DFT results

Q: What does HSE06 on r2SCAN geometries (VASP) give for Na interstitial at the (111) ISF in aluminum phosphide [F-43m, no. 216] (charge state +1) (remark: not checked against measurements; uncertain by about 0.005 eV from the potential step across the fault)?
A: The segregation energy (on the lowest site in the fault, negative if bound, from the side of the polar fault on which the guest's energy is lower) is -0.592 eV.

Q: What does B2GP-PLYP-D3(BJ)//ωB97X-D3(BJ) give for the gas-phase ion-pair formation e⁻ + MoCl2(NCMe) → MoCl2⁻ + MeCN⁺ + e⁻ (NCMe: acetonitrile) (remark: not checked against measurements)?
A: The thermochemical threshold energy at 0 K is 11.56 eV.

Q: What does RPBE//rev-vdW-DF2 give for the decomposition of surface-bound Ti(CH3)F3 to surface-bound TiF3 and CH3 on aluminum-terminated Al3Ti(110) (remark: this method puts whole depositions too far uphill)?
A: The reaction energy (each species adsorbed separately) is 0.44 eV.

Task: estimate the harmonic transition-state theory on rev-vdW-DF2 result for SiH2Br2(ads) → SiHBr2(ads) + H(ads) on Si-terminated C54-phase TiSi2(111) (remark: this method missed its lab check on barriers; no saddle, as the path falls straight to the products).
Answer: log10 of the forward rate constant in s⁻¹ (200 °C) 12.1, log10 of the forward rate constant in s⁻¹ (300 °C) 12.2, log10 of the forward rate constant in s⁻¹ (400 °C) 12.2, log10 of the backward rate constant in s⁻¹ (300 °C, per site at unit coverages) 7.5 and log10 of the reaction probability per collision from the gas (300 °C) -0.1

Task: estimate the GGA-PBEsol result for substitutional Al on Ni sites at the NiAl(110)/TaN(0001) interface (WC-type TaN, Ta-terminated) (antisite areal density 1/1.51 nm⁻², 13:20 coincidence-site supercell, twisted by 16.1°, with 1.5% and -0.6% strain on TaN) (remark: the same calculation in r2SCAN missed its lab check; an idealized interface, with no sites tried inside the TaN; the conductor would break within itself first).
Answer: Rice-Wang change in the work of separation per antisite atom (negative if embrittling) (antisite atom on the NiAl fracture surface) -0.32 eV

Q: What does r2SCAN on r2SCAN+rVV10 geometries give for one NH3 molecule in a-SiN:H with 20 at.% H (Si44N62H26 model) (at the minimum-energy site of one simulation cell, centre 2 Å from the closest atom of the guest-free glass, closest contact N···H = 1.86 Å) (remark: not checked against measurements; the glass is a bond-switching model; for the intact gas, which may also react with the glass)?
A: The solution energy (from the free gas, negative if bound) is -0.52 eV.

Q: What does r2SCAN+rVV10 give for the reaction Ru(tmm)(CO)3 → Ru(tmm)(CO)2* + CO (Ru(tmm)(CO)3 = tricarbonyl(trimethylenemethane)ruthenium) at a full inhibitor layer of butyltrihydroxysilane (bound by Si(nBu)(OH)3 + H* → SiC4H11O2* + H2O; 2.8 per nm²), less one molecule per cell, on amorphous SiO2 with 4.1 OH per nm² (1.45 nm² cell) (remark: one patch of a glass that a learned potential made; the slab has a lower form)?
A: The Bader charge of the reacting O atom at the transition state is -1.50 e, the Bader charge of the reacting Ru atom at the transition state is 0.86 e and the Bader charge of the reacting C atom at the transition state is 1.17 e.

Q: What does ωB97M-V//ωB97X-D3(BJ) give for gaseous ReH (name: rhenium monohydride) (remark: not checked against measurements)?
A: The vertical ionization energy is 7.61 eV, the adiabatic ionization energy is 7.61 eV, the vertical electron affinity is 0.64 eV and the adiabatic electron affinity is 0.74 eV.

Task: estimate the transition-state theory on optB88-vdW//r2SCAN+rVV10 result for HfCl4 adsorbed on a full inhibitor layer of butyl(dimethylamino)dimethylsilane (bound by SiMe2(nBu)(NMe2) → SiC8H20N* + ½ H2; 1.3 per nm²) on clean Cu(111) (1.48 nm² supercell, gas pressure 10 Pa) (remark: not checked against measurements; it binds more strongly between the inhibitors; rates may be too high at low temperature; with estimated vibrations).
Answer: log10 of the equilibrium fractional coverage by the intact molecule, ignoring reactions (250 °C) -6.6

Q: What does ωB97M-V/SMD//B3LYP-D4 with 12 explicit outer waters give for the reaction [RuF4(H2O)2]⁻(aq) ⇌ [RuF4(OH)(H2O)]²⁻(aq) + H⁺(aq) (remark: this method missed its lab check; the method's mean absolute error on like measurements is 1.6 log units)?
A: The pKa at 25 °C is 7.5 and the standard Gibbs energy of reaction at 25 °C is 43.0 kJ/mol.

Q: What does DD-PBE0 on HSE06 geometries give for a Ti–vacancy defect pair (Ti_Si–V_Si) in 4H-silicon carbide [P6_3mc, no. 186] (4H polytype, charge -3, spin 1/2, on the hexagonal site of Si and the quasi-cubic site of Si, about C1 symmetry, nucleus: Si with 4 C at 1.83 to 1.90 Å, 1.83 Å from the atom with the most spin) (remark: the isotropic part lacks core polarization)?
A: The isotropic ²⁹Si hyperfine coupling a is 27.4 MHz and the axial ²⁹Si hyperfine coupling b (A∥ = a + 2b) is 0.58 MHz.

Q: What does HSE06 hybrid DFT give for As on the N site in β-silicon nitride (N site with 3 Si ligands, mean bond length 1.74 Å, net spin moment 1 μB when the charge is -1 and 0 μB when it is -2, metastable geometry at charge -2) (remark: one charge is never the lowest (negative U); such values missed their lab check)?
A: The emission width at 0 K (hole capture at charge -2) is 0.73 eV.

Q: What does rev-vdW-DF2 give for an ordered monolayer of the carboxylic acid C13H23F3O2 (R-COOH → RCOO* + ½ H2, R = 12,12,12-trifluorododecyl) on clean Ru(0001) (3.97 × 10¹⁴ molecules/cm², 1 per cell)?
A: The number of gauche bonds in the tails is 0 per cell, the mean number of bonds to the surface is 2 per molecule and the mean bond length from the molecule's O to the surface's Ru is 2.10 Å.

Q: What does HSE06 hybrid DFT give for a non-defective O site near the a-Al2O3/In2O3(001) (bixbyite) interface (5.1 Å into the amorphous Al2O3 from interface 2, total charge +1, reaction: O-H → H on another O, sought towards the channel's middle) (remark: one path at one site in one model; the reactants have a lower arrangement; not checked against measurements)?
A: The forward barrier is 0.49 eV and the reaction energy (final less initial state) is 0.12 eV.

Task: estimate the CCSD(T)//ωB97X-D3(BJ) result for the gas-phase DI channel e⁻ + HfHCl → 2e⁻ + HfCl⁺ + H (remark: not checked against measurements).
Answer: thermochemical threshold energy at 0 K 9.89 eV

Q: What does DD-PBE0 give for N on O's site in amorphous In-Ga-Zn oxide (In:Ga:Zn = 4:1:1) (at an O site originally bonded to In at 2.12 Å, In at 2.15 Å, In at 2.17 Å, In at 2.20 Å, Fermi level at the conduction band minimum, against ½N2 and ½O2) (remark: a learned potential made the glass; not checked against measurements, and a related check on crystals missed; a single hole may be bound too weakly; one site in one model)?
A: The formation energy (charge 0) is 5.13 eV.